rev-vdW-DF2//r2SCAN+rVV10 predicts that the reaction O-H* + HfCp(NMe2)3 → O-Hf(C5H5)(NMe2)2* + HNMe2 (HfCp(NMe2)3 = (cyclopentadienyl)tris(dimethylamido)hafnium) at a full inhibitor layer of trimethoxy(phenyl)silane (bound by SiPh(OMe)3 + H* → SiC8H11O2* + CH4O; 2.5 per nm²) on amorphous HfO2 with 6.7 OH/nm² (A = 1.19 nm² per cell) (remark: not checked against measurements; a structure isn't fully relaxed; from a constrained structure, not a true saddle; one patch of a glass that a learned potential made) has an energy of the transition state with respect to the separated reactants of 5.50 eV, an Ea from the adsorbed state of 6.23 eV and a shift of the transition-state energy by the inhibitor, inhibited less uninhibited surface, each at its best site of 6.91 eV. rev-vdW-DF2//r2SCAN+rVV10 predicts that the reaction MoCp2H2 → MoH(C5H5)2* + H* (MoCp2H2 = bis(cyclopentadienyl)dihydridomolybdenum) at a full inhibitor layer of aniline (bound by aniline → C6H6N* + ½ H2; 2.7 per nm²), less one molecule per cell, on clean W(110) (A = 1.48 nm² per cell) (remark: not checked against measurements; from a constrained structure, not a true saddle) has an energy of the transition state with respect to the separated reactants of -1.18 eV, an Ea from the adsorbed state of 0.31 eV and a shift of the transition-state energy by the inhibitor, inhibited less uninhibited surface, each at its best site of 3.30 eV. HSE06-D3(BJ)//r2SCAN+rVV10 predicts that the reaction [C2H6N]* + Ru(EtCp)2 → EtCp* + [C2H6N]Ru(EtCp) (Ru(EtCp)2 = bis(ethylcyclopentadienyl)ruthenium) at a full inhibitor layer of (dimethylamino)trimethylsilane (bound by SiMe3(NMe2) → SiC3H9* + C2H6N*; 0.7 per nm²) on dried a-SiO2 substrate with strained Si exposed at the surface and free OH at 1.4 groups/nm² (A = 1.45 nm² per cell) (remark: not checked against measurements; a higher saddle may lie on the way; from a constrained structure, not a true saddle; one patch of a glass that a learned potential made; the slab has a lower form) has an energy of the transition state with respect to the separated reactants of 3.59 eV and an Ea from the adsorbed state of 4.76 eV. optB88-vdW//r2SCAN+rVV10 gives the reaction [C6H6N]* + Ru(EtCp)(NC4H4) → EtCp* + [C6H6N]Ru(NC4H4) (Ru(EtCp)(NC4H4) = (ethylcyclopentadienyl)(pyrrolyl)ruthenium) at a full inhibitor layer of aniline (bound by aniline → C6H6N* + ½ H2; 4.5 per nm²) on clean TiN(100) surface (A = 1.78 nm² per cell) (remark: not checked against measurements; from a constrained structure, not a true saddle) an energy of the transition state with respect to the separated reactants of 5.94 eV. optB88-vdW//r2SCAN+rVV10 gives the reaction Mn(iPr-amd)2 → Mn(iPr-amd)* + iPr-amd* (Mn(iPr-amd)2 = bis(N,N'-diisopropylacetamidinato)manganese) on bare Cu(111) (1.48 nm² cell) (remark: r2SCAN+rVV10 missed its lab check on barriers; from a constrained structure, not a true saddle) an energy of the transition state with respect to the separated reactants of -1.98 eV. rev-vdW-DF2//r2SCAN+rVV10 predicts that the reaction HfCp(NMe2)3 → C11H22HfN3* + H* (by C-H scission; HfCp(NMe2)3 = (cyclopentadienyl)tris(dimethylamido)hafnium) at a full inhibitor layer of butyltrihydroxysilane (bound by Si(nBu)(OH)3 → SiC4H11O3* + ½ H2; 5.1 per nm²), less one molecule per cell, on clean Ru(0001) (A = 1.57 nm² per cell) (remark: not checked against measurements; a higher saddle may lie on the way; an unconfirmed saddle; the reference layer relaxed to a lower form) has an energy of the transition state with respect to the separated reactants of 2.43 eV, an Ea from the adsorbed state of 3.04 eV and a shift of the transition-state energy by the inhibitor, inhibited less uninhibited surface, each at its best site of 4.76 eV. rev-vdW-DF2//r2SCAN+rVV10 gives the reaction Hf(NMe2)4 → C8H23HfN4* + H* (by C-H scission, on the surface's metal atoms; Hf(NMe2)4 = tetrakis(dimethylamido)hafnium) at a full inhibitor layer of butanethiol (bound by BuSH → C4H9S* + ½ H2; 5.0 per nm²), less one molecule per cell, on Mo(110)-(2×1)-O (0.5 ML, threefold hollow sites) (A = 1.82 nm² per cell) (remark: not checked against measurements; an unconfirmed saddle; the inhibitors move aside, over an unknown barrier; the reference layer relaxed to a lower form) an energy of the transition state with respect to the separated reactants of 1.03 eV, an Ea from the adsorbed state of 1.64 eV and a shift of the transition-state energy by the inhibitor, inhibited less uninhibited surface, each at its best site of 3.06 eV.